Calculated properties

| Crystal | Space group | Case | Method | Remark | Result |
|---|---|---|---|---|---|
| Pb6HgZnSe8 | P2/m, monoclinic | (001) plane strained biaxially by -1.2% | DFT (PBE) | - | maximum first-shell Hg–neighbour separation r_max 2.547 Å; lattice strain perpendicular to the (001) planes 0.735 % |
| Hg2P3Cl | C2/c, monoclinic | uniaxial [100] strain of -0.8% | DFT (PBEsol) | - | maximum first-shell Hg–neighbour separation r_max 2.463 Å; average lateral strain 0.323 % |
| MgCd2HgSe4 | Pmm2, orthorhombic | uniaxial [010] strain of +1.5% | DFT (PBE) | - | maximum first-shell Hg–neighbour separation r_max 2.720 Å; average lateral strain -0.510 % |
| PbHg2ZnTe4 | Pmm2, orthorhombic | (001) plane strained biaxially by -0.5% | DFT (PBEsol) | - | maximum first-shell Hg–neighbour separation r_max 2.927 Å; lattice strain perpendicular to the (001) planes 0.804 % |
| CdHg2ZnTe4 | Pmm2, orthorhombic | - | r2SCAN meta-GGA | - | maximum first-shell Hg–neighbour separation r_max 2.842 Å |
| MgCdHg2Te4 | Pmm2 | +1.5% uniaxial strain along [001] | r2SCAN meta-GGA | - | maximum first-shell Hg–neighbour separation r_max 2.857 Å; average lateral strain -0.592 % |
| HgSnCO | R3m, rhombohedral | under +5.4% shear between [1-100] and [0001] | DFT (PBE) | doubtful | maximum first-shell Hg–neighbour separation r_max 2.591 Å |
| Cd2Hg2STe3 | Pm, monoclinic | (100) plane strained biaxially by +2.4% | DFT (PBEsol) | - | maximum first-shell Hg–neighbour separation r_max 2.870 Å; lattice strain perpendicular to the (100) planes -3.596 % |
| HgAsNI2 | Amm2, orthorhombic | P = 1.5 GPa | rev-vdW-DF2 | - | maximum first-shell Hg–neighbour separation r_max 2.127 Å; dilatation ΔV/V -9.857 % |
| Hg5SeTe4 | Cm | -0.5% biaxial strain in the (001) plane | DFT (PBEsol) | - | maximum first-shell Hg–neighbour separation r_max 2.823 Å; lattice strain perpendicular to the (001) planes 0.621 % |
| Hg2MgSTe2 | Imm2 | +2% uniaxial strain along [100] | DFT (PBEsol) | - | maximum first-shell Hg–neighbour separation r_max 2.814 Å; average lateral strain -0.848 % |
| HgZnS2 | Cm, monoclinic | (001) plane strained biaxially by +0.8% | r2SCAN meta-GGA | - | maximum first-shell Hg–neighbour separation r_max 2.581 Å; lattice strain perpendicular to the (001) planes -0.943 % |
| AuHgPb8 | C222, orthorhombic | - | DFT (PBE) | - | maximum first-shell Hg–neighbour separation r_max 3.206 Å |
| HgZn3Se2Te2 | Pmm2, orthorhombic | - | r2SCAN meta-GGA | - | maximum first-shell Hg–neighbour separation r_max 2.797 Å |
| BaHg2Si2Se7 | Pc, monoclinic | (001) plane strained biaxially by +1% | DFT (PBEsol) | - | maximum first-shell Hg–neighbour separation r_max 2.668 Å; lattice strain perpendicular to the (001) planes -0.998 % |
| CdHgZn3Te5 | Cm, monoclinic | uniaxial [001] strain of +2% | DFT (PBEsol) | - | maximum first-shell Hg–neighbour separation r_max 2.814 Å; average lateral strain -0.749 % |